Calculated properties

Pd3Ni4 [R3m], (11-20) surface, 6.6 Å film by DFT (PBEsol) -> workfunction 4.70 eV
tetragonal Cs₃CdBr₅ [I4/mcm, No. 140], aluminum replacing cadmium, on 1 of 4 sublattice sites by r2SCAN meta-GGA -> energy of substitution 1.19 eV
rhombohedral ZrCo₃B₂ [R3̄m, No. 166], niobium replacing zirconium (site 1 of 2), on 1 of 6 sublattice sites by r²SCAN+SOC -> density of states within about 0.4 eV of the Fermi energy 0.527 states/eV per atom
tetragonal Sr₂Rh₄AgSn₃ [P4̄m2, No. 115], neutral argon interstitial, 30-atom supercell by HISS -> density of states within about 0.4 eV of the Fermi energy 0.318 states/eV per atom